Task: estimate the v2-sregTM result for CaRhPtGa$_2$ (P4/nmm) (remark: doubtful).
Answer: DOS within ~0.2 eV of E$_F$ 0.356 states/eV per atom

Task: estimate the MACE-MPA-0+D3(BJ) (machine-learned potential) result for Y$_4$Al$_3$GaO$_{12}$ (P$\bar{1}$).
Answer: modulus of rigidity (Hill average) 108.2 GPa, Hill Young's modulus E$_H$ 273.5 GPa, highest zone-center phonon frequency of the computed cell 713.8 1/cm, energy of mixing ΔE$_{mix}$ (reference states: YGaO$_3$ and YAlO$_3$, both in space group Pnma) 5.828 meV per atom, Voigt-Reuss-Hill Poisson ratio ν$_{VRH}$ 0.264 and longitudinal sound speed in the polycrystalline material 7.821 km s⁻¹

Q: What does HISS give for the Ba$_3$SiI$_2$(010) surface (Fddd) (film thickness 3.5 Å)?
A: The VBM depth below vacuum is 2.9 eV.

Q: What does optB88-vdW give for a neutral In-on-Sb antisite defect in In$_3$AlAs$_3$Sb (Pm) (32 atoms per supercell)?
A: The theoretical HOMO-LUMO gap is 0.024 eV.

Q: What does optB88-vdW give for the TiSe$_2$(001) surface (Fd$\bar{3}$m) (film thickness 10.0 Å)?
A: The E$_{vac}$ − E$_{CBM}$ is 5.7 eV.

Task: estimate the DFT-PBEsol result for a (110)-oriented film of Zr$_3$Se (≈8 Å thick, Zr → Sn substitution at the outermost Zr sites).
Answer: average nearest-neighbor distance 2.673 Å, thickness between the outermost atoms 6.783 Å and first-neighbor distance from a substitutional site to the film's host atoms 2.739 Å

Task: estimate the DFT-PBEsol result for an As atom occupying a Ge lattice site (5-fold site) in URh2Ge2 (Cmme) (substitution level 1/12) (remark: not the ground state).
Answer: DOS within ~0.4 eV of E$_F$ 1.662 states/eV per atom, spin polarisation in the vicinity of the Fermi level 61.71 %, total spin moment per cell 10.79 μ_B and maximum site-projected spin moment 1.792 μ_B

Q: What does rMGGAC give for Zr substituting for Sr in Ba4SrCa3 (P4/mmm) (1 in 4)?
A: The DOS within ~0.4 eV of E$_F$ is 1.579 states/eV per atom.

Q: What does DFT-PBEsol give for the Pt$_8$PdAl$_2$(001) surface (C2/m) (film thickness 11.9 Å)?
A: The surface energy σ is 2.1 J m-2.

Task: estimate the DFT (r2SCAN) result for RbMgAs (P4/nmm).
Answer: conduction-band effective mass 0.16 mₑ

Task: estimate the r²SCAN+D3(BJ) result for a Hf substitutional on Ta in 2H-TaS$_2$ (4.17% Hf-doped) (remark: doubtful: the cells may differ in a second way, such as a distortion that only some of them made, so their differences needn't come from the stated change).
Answer: DOS within ~0.4 eV of E$_F$ 0.553 states/eV per atom

Q: What does hybrid DFT (HSE06) give for In2GaAlTe4 (I-42m)?
A: The theoretical bandgap is 0.2 eV.

Task: estimate the hybrid DFT (HSE06) result for a vanadium substitutional on Nb in a sheet of NbOBr$_2$ (1/8 substitution).
Answer: energy of substitution 0.8 eV

Q: What does hybrid DFT (HSE06) give for the (001) surface of InGa2AlO6 (C2/c) (5.2 Å film)?
A: The E$_{vac}$ − E$_{CBM}$ is 4.6 eV.

Q: What does hybrid DFT (HSE06) give for the Cs$_4$ZnAs$_2$(11$\bar{2}$0) surface (R$\bar{3}$m) (film thickness 9.2 Å)?
A: The VBM depth below vacuum is 2.7 eV.

Task: estimate the MS2 result for BeCdSnSiP$_4$ (I$\bar{4}$).
Answer: average volume per atom 21 Å³/atom

Q: What does DFT (r2SCAN) give for Ba$_6$ScAl$_3$O$_{12}$ (Amm2)?
A: The hole effective mass (harmonic mean over directions) is 1.545 mₑ.

Q: What does DFT (r2SCAN) give for the (100) surface of Cu5Ge (C2/m) (15.3 Å film)?
A: The average nearest-neighbor distance is 2.471 Å, the film thickness measured between the outermost atomic centers is 13.71 Å and the shortest interatomic contact is 2.425 Å.

Q: What does DFT (r2SCAN) give for a neutral Pt-on-Sc antisite in ScRhPt2 (P4/mmm) (32-atom cell)?
A: The average outward relaxation of the first-neighbor shell around the defect is -0.022 Å and the largest displacement magnitude among host-lattice atoms is 0.038 Å.

Q: What does HLE16 give for neutral Cu in an interstitial position in BaSr$_2$CrF$_8$ (P$\bar{1}$) (36 atoms per supercell) (remark: doubtful: the moment doesn't fit the electron count, so bands are partly filled on this k-mesh)?
A: The theoretical max. energy gap near E$_F$ is 2.455 eV and the theoretical HOMO-LUMO gap is 0.000 eV.

Task: estimate the DFT (r2SCAN) result for the In$_4$P$_3$Sb(11$\bar{2}$0) surface (R3m) (film thickness 6.4 Å).
Answer: VBM depth below vacuum 5.2 eV

Q: What does MACE-MPA-0 (machine-learned potential) give for Cd4S3Se (Pmmm)?
A: The modulus of rigidity (Hill average) is 29.84 GPa, the Hill Young's modulus E$_H$ is 77.97 GPa, the Voigt-Reuss-Hill Poisson ratio ν$_{VRH}$ is 0.306, the longitudinal sound speed in the polycrystalline material is 4.218 km s⁻¹, the aggregate shear-wave velocity V$_S$ is 2.228 km s⁻¹ and the Debye temperature (elastic) is 266.4 K.

Q: What does DFT (LDA) give for neutral B in an interstitial position in Zr$_3$N (R$\bar{3}$c) (32 atoms per supercell)?
A: The DOS within ~0.4 eV of E$_F$ is 0.790 states/eV per atom.

Task: estimate the PET-OMAD-S (machine-learned potential) result for the (001) surface of Rh2Ga5 (C2/c) (10.7 Å film).
Answer: surface energy σ 1.1 J m-2